Calculated properties

[r2SCAN+U] Zn2Mn3O8 (No. 186): density = 5.31 g/cc, energy above the lowest-energy combination of other phases = 14 meV/atom [experimental value: Zn2Mn3O8 (ordered spinel): density 5.06 g/cm³ (X-ray density)]
[r2SCAN meta-GGA] Li4ZnN2 (No. 71): density = 2.21 g/cc, energy above the lowest-energy combination of other phases = 43 meV/atom, E_coh = 2.92 eV per atom
[r2SCAN+U] Fe-langasite Sr3Fe3TaSi2O14: density = 4.79 g/cc, energy above the lowest-energy combination of other phases = 10 meV/atom
[r2SCAN+U] MoF3 (No. 167): density = 4.48 g/cc, energy above the lowest-energy combination of other phases = -287 meV/atom [experimental value: density 4.64 g/cm³ (VF3 type, rhombohedral, powder, directly observed density, not X-ray)]
[r2SCAN meta-GGA] Nb5H4 (No. 66): density = 7.68 g/cc, energy above the lowest-energy combination of other phases = -3 meV/atom, E_coh = 4.88 eV per atom, D(E_F) = 0.23 per eV per atom
[r2SCAN+rVV10] SrCaSi (No. 62): density = 2.88 g/cc, energy above the lowest-energy combination of other phases = -20 meV/atom, E_coh = 3.55 eV per atom